First-principles data

[r2SCAN molecular dynamics] fluorinated monoclinic HfO2(-111), with 18.3 F per nm², recoil ejection of HfF from the surface, kick 25° from the outward normal at a random open azimuth to the group HfF as a whole, which has 3 Hf-O and 4 Hf-F bonds to the surface and whose Hf lies 1.78 Å below the highest atom, 1.31 nm² cell at 0 K, one trajectory after a recoil of 13.0 eV, the departing fragment being the kicked atoms with any ligands that hung on them, less any that have broken away (remark: may be off, as the trajectory didn't conserve energy well): F_restore on the departing fragment, t = 18.22 fs = 3.82 eV/Å, F_restore on the departing fragment, t = 35.48 fs = 3.28 eV/Å, F_restore on the departing fragment, t = 53.48 fs = 2.95 eV/Å, F_restore on the departing fragment, t = 74.48 fs = 3.65 eV/Å, F_restore on the departing fragment, t = 101.36 fs = 3.80 eV/Å, F_restore on the departing fragment, t = 140.9 fs = 0.22 eV/Å